Q: What does r2SCAN ΔSCF on r2SCAN+rVV10 geometries give for an I atom (bonded to Hf) of intact adsorbed HfI4 on O-precovered Ru(0001) (0.25 ML, hcp sites, 2×2) (coverage 0.99 per nm²) (remark: its lab check passed, but had no case like this; partly dissociated, with a bond stretched by over 18%; a bond of the surface opens)?
A: The I 3d5/2 XPS peak position on a Fermi-referenced binding-energy scale calibrated with one measured line is 619.15 eV.

Q: What does one-shot HSE06 on r2SCAN+rVV10 orbitals and geometries give for a free-standing (010) film of 6 cation layers cut from polar orthorhombic (Pca21) ZrO2 (polar axis c, with 1 NH3 taken up on each face per 27 Å² cell) (remark: this method missed its lab check; sensitive to the arrangement of H; the k-mesh can miss a band edge)?
A: The bulk-referenced ionization potential (average of the two surfaces) is 6.42 eV.

Q: What does rev-vdW-DF2 give for the transition state for diffusion of H into the Mo(110) surface (the most weakly bound atom of an adsorbed layer of 14.3 H atoms/nm² (8 per cell), with the others left on the surface, between its most stable site on the surface and that up to 2.15 Å deep) (remark: the saddle leads to a state with another adatom moved)?
A: The maximum host displacement Δr_max due to all H atoms in the cell is 0.21 Å and the host-lattice strain energy per cell due to all H atoms is 0.49 eV.

Task: estimate the RPBE ΔSCF on r2SCAN+rVV10 geometries result for bare NiSi(010), in the setting Pnma, whose b is the shortest axis (remark: its lab check passed, but had no case like this; the thin slab distorts; the surface is metastable, as it has a lower form; its calibration, in a metal, may not carry over).
Answer: binding energy of nickel 2p3/2 core electrons in the bulk interior, relative to the Fermi energy and calibrated to one measured line 853.68 eV

Q: What does rev-vdW-DF2//r2SCAN+rVV10 give for the reaction C8H11O3Si* + H* → C8H12O3Si at a full inhibitor layer of trimethoxy(phenyl)silane (bound by SiPh(OMe)3 + H* → SiC8H11O2* + CH4O; 2.1 per nm²) on amorphous SiO2 with 4.1 OH/nm² (1.45 nm² cell) (remark: r2SCAN+rVV10 missed its lab check on layers' densities and losses; one patch of a glass that a learned potential made; the reference surface relaxed to a lower form; the slab has a lower form)?
A: The energy barrier is 1.59 eV, the reaction energy excluding product desorption is 1.59 eV, the energy of reaction to the separated products is 2.61 eV and the desorption energy E_des of the gas-phase product is 1.03 eV.

Q: What does r2SCAN+rVV10 give for octafluorocyclobutane adsorbed on Si(100)-(2×1), with one Cl on each dimer atom (coverage 0.85 per nm², intact)?
A: The shortest nonbonded distance from F of the adsorbed species to Cl of the substrate surface is 3.26 Å.

Task: estimate the hybrid DFT (HSE06) result for a chlorine atom occupying a nitrogen lattice site (ClN) in w-aluminium nitride (charge +1, spin 1/2, about Cs symmetry, nucleus: Al with 4 N at 1.85 to 1.92 Å, 4.84 Å from the atom with the most spin) (remark: the isotropic part lacks core polarization).
Answer: aluminum-27 A-tensor principal value closest to zero 21.1 MHz, aluminum-27 A-tensor principal value ranked second by magnitude 21.6 MHz and aluminum-27 A-tensor principal value with the largest magnitude 24.9 MHz

Q: What does transition-state theory on r2SCAN-D4//PBE0-D3(BJ) give for the gas-phase reaction Nb(NtBu)(NEt2)3 + H2O → Nb(NtBu)(NEt2)2(OH) + HNEt2 (remark: not checked against measurements; the reactants first form a complex; the barrier from the reactants' complex may be much higher)?
A: The log10 of the rate per molecule in s⁻¹ at a co-reactant partial pressure of 100 Pa and 200 °C is 2.7, the log10 of the rate per molecule in s⁻¹ at a co-reactant partial pressure of 100 Pa and 300 °C is 2.5 and the log10 of the rate per molecule in s⁻¹ at a co-reactant partial pressure of 100 Pa and 400 °C is 2.3.

Q: What does DFT (r2SCAN) give for interstitial zinc (Zn_i) in indium gallium zinc oxide (InGaZnO4) (space group P2/m, No. 10) (Ga and Zn ordered in rows, charge +2, on the In site with 6 O at 2.17 to 2.23 Å) (remark: such values missed their lab check, which had only other elements; metastable, as the same atoms form a lower defect)?
A: The initial-state chemical shift of the indium 3d binding energy for one atom 1.2 Å from the centre of the defect, referenced to the perfect lattice is 1.48 eV, the initial-state chemical shift of the zinc 2p binding energy for one atom 1.3 Å from the centre of the defect, referenced to the perfect lattice is 2.11 eV, the initial-state EB(defective) − EB(pristine) for Zn 2p, averaged over 2 atoms 3.6 Å from the defect center is 0.98 eV, the initial-state chemical shift of the gallium 2p binding energy for one atom 3.7 Å from the centre of the defect, referenced to the perfect lattice is 0.79 eV, the initial-state EB(defective) − EB(pristine) for Zn 2p, averaged over 2 atoms 3.9 Å from the defect center is 0.81 eV and the initial-state chemical shift of the gallium 2p binding energy for one atom 3.9 Å from the centre of the defect, referenced to the perfect lattice is 0.74 eV.

Q: What does PBEsol + Kubo-Greenwood give for random substitution of nitrogen by carbon in titanium(III) nitride (TiN) (space group Fm-3m, No. 225) (2.9 per 100 lattice sites, or 6% of the N sites, atoms at rest, averaged over directions) (remark: not checked against measurements; the extrapolation to zero broadening is over 20% unsure)?
A: The residual electrical resistivity is 2.4 μΩ-cm and the ρ_res/c (c = defect concentration) is 0.83 μΩ cm per % of sites.

Task: estimate the rev-vdW-DF2//r2SCAN+rVV10 result for the reaction N-SiH2Cl* + NH3 → N-SiH2(NH2)* + HCl (co-reactant's ligand exchange; following N-H* + SiH2Cl2 → N-SiH2Cl* + HCl; the grafted Si is bonded to one NH of the surface) on β-Si3N4(0001) with 6.0 NH2 and 6.0 NH per nm² (1.50 nm² cell) (remark: not checked against measurements).
Answer: pre-reaction adsorption energy, negative when bound -0.29 eV, energy of the separated products relative to the separated reactants 0.59 eV, reaction energy excluding product desorption (separated reactants to adsorbed products) 0.05 eV and desorption energy E_des (gaseous product) 0.53 eV

Q: What does ωB97M(2)//PBE0-D3(BJ) give for the gas-phase reaction Hf(NMe2)3(NiPr2) → Hf(NHiPr)(NMe2)3 + propene (remark: not checked against measurements)?
A: The ΔH_rxn at 298 K is 76.7 kJ/mol.